{"compound": "Ca4C3", "space_group": "C2/m", "method": "r2SCAN", "volume [Å³ per atom]": 21.9}
{"compound": "BaNi2Pd3", "space_group": "P6/mmm", "method": "r2SCAN", "density [g/cm³]": 8.95, "energy above competing phases [meV/atom]": 141, "cohesive energy [eV/atom]": 4.14, "states at Fermi level [per eV per atom]": 0.88}
{"compound": "MgSnSiO5", "space_group": "Pnma", "method": "r²SCAN+rVV10", "magnetic moment [μB per atom]": 0.00}
{"compound": "TiMo4Co3", "space_group": "R-3m", "system": "double counting: fixed, kelvin: 600", "method": "PBEsol+DMFT at 600 K with a fixed double counting", "magnetic ions' share of the states at the poorer edge of the gap by DMFT, taken as 0 if there is no gap or a wide band sets it [%]": 0.00}